Computed values

formula; symmetry; case; measured; functional; remark; surface formation energy [J m-2]
Ti2SiGe; C2/m; (100) facet, 4.3 Å film; -; r2SCAN; doubtful: it includes the strain energy of another functional's geometry; 0.9
AuCuSn2; Pnnm; (010) facet, 3.6 Å film; -; WC; doubtful: it includes the strain energy of another functional's geometry; 0.8
gallium bismide (GaBi); P4/nmm; (100) facet, 9.3 Å film; -; MS2; doubtful: it includes the strain energy of another functional's geometry; 0.5
GeSiO4; Cmmm; (100) facet, 12.3 Å film; -; PBEsol+D3(BJ); doubtful: it includes the strain energy of another functional's geometry; 1.7
ZnTe; F-43m; (110) surface, 8.6 Å film; surface energy 0.56 J/m² ((110) face, fracture energy, fracture experiments); LDA+U; doubtful: it includes the strain energy of another functional's geometry; 0.5
TiMoSi2; P21/m; (010) facet, 4.0 Å film; -; PET-OMat-S (machine-learned potential); -; 1.8
MnNiTe2; P-3m1; (10-10) surface, 14.1 Å film; -; MACE-MPA-0 (machine-learned potential); -; 0.2
orthorhombic magnesium metasilicate perovskite; -; (001) facet, 7.1 Å film; -; LDA; -; 1.8